## KCr(CO3)(PO4) in P21
r2SCAN+U results
mean atomic spin moment of chromium including its induced spin density: 2 μ_B

## Br4CuRb2 in P4/mmm
r2SCAN+U+rVV10 results
mean atomic spin moment of copper including its induced spin density: 1 μ_B

## FeLiN in Pnma
r²SCAN results
mean atomic spin moment of iron including its induced spin density: 3.16 μ_B

## Ag2Ba2NiO2Se2 in I4/mmm
r²SCAN results
mean atomic spin moment of nickel including its induced spin density: 1.8 μ_B